DFT results

DFT (r2SCAN) gives Ca2Au7 (Cmcm, orthorhombic) a real relative permittivity (n² − k²) at 633 nm of -12 and an imaginary relative permittivity (2nk) at 633 nm of 14.
DFT (r2SCAN) predicts that Hf2IrCu (P21/m) has a real relative permittivity (n² − k²) at 633 nm of -0.34 and an imaginary relative permittivity (2nk) at 633 nm of 19.
r2SCAN+rVV10 predicts that SrY5Se6 (C2/m, monoclinic) has a real relative permittivity (n² − k²) at 633 nm of -3.7 and an imaginary relative permittivity (2nk) at 633 nm of 1.7.
DFT (r2SCAN) gives Zr2Cu2GeSiP2 (P-4m2, tetragonal) a real relative permittivity (n² − k²) at 633 nm of 8.0 and an imaginary relative permittivity (2nk) at 633 nm of 20.
DFT (r2SCAN) predicts that Ba2Rh6SnAs (R-3) has a real relative permittivity (n² − k²) at 633 nm of -1.2 and an imaginary relative permittivity (2nk) at 633 nm of 22.
DFT (r2SCAN) predicts that La2Zn3Al6 (P-62m, hexagonal) has a real relative permittivity (n² − k²) at 633 nm of 8.0 and an imaginary relative permittivity (2nk) at 633 nm of 42.
DFT (r2SCAN) gives Ba2Cr2OSe2F2 (I4/mmm) a real relative permittivity (n² − k²) at 633 nm of 7.3 and an imaginary relative permittivity (2nk) at 633 nm of 1.2.
DFT (r2SCAN) gives CaMn4P12 (Im-3) a real relative permittivity (n² − k²) at 633 nm of 19 and an imaginary relative permittivity (2nk) at 633 nm of 11.
DFT (r2SCAN) gives Nb3MoCo2 (Fmm2, orthorhombic) a real relative permittivity (n² − k²) at 633 nm of -4.5 and an imaginary relative permittivity (2nk) at 633 nm of 36.
DFT (r2SCAN) gives La3ZnSn (C2/m, monoclinic) a real relative permittivity (n² − k²) at 633 nm of -2.5 and an imaginary relative permittivity (2nk) at 633 nm of 22.
DFT (r2SCAN) gives ScNiSb2 (P4/nmm, tetragonal) a real relative permittivity (n² − k²) at 633 nm of -5.0 and an imaginary relative permittivity (2nk) at 633 nm of 22.
DFT (r2SCAN) predicts that Zr4Ru3Pd (Pmmm) has a real relative permittivity (n² − k²) at 633 nm of 1.1 and an imaginary relative permittivity (2nk) at 633 nm of 19.
DFT (r2SCAN) gives Hf2NbGe2 (P4/mbm, tetragonal) a real relative permittivity (n² − k²) at 633 nm of 4.2 and an imaginary relative permittivity (2nk) at 633 nm of 16.
DFT (r2SCAN) predicts that La3Ir2Ga4 (C2/m, monoclinic) has a real relative permittivity (n² − k²) at 633 nm of -4.6 and an imaginary relative permittivity (2nk) at 633 nm of 14.
DFT (r2SCAN) predicts that Ca5CuAg4 (P4/mmm, tetragonal) has a real relative permittivity (n² − k²) at 633 nm of -9.9 and an imaginary relative permittivity (2nk) at 633 nm of 9.2.
DFT (r2SCAN) gives LaNi2RhGa4 (R-3m) a real relative permittivity (n² − k²) at 633 nm of -0.46 and an imaginary relative permittivity (2nk) at 633 nm of 17.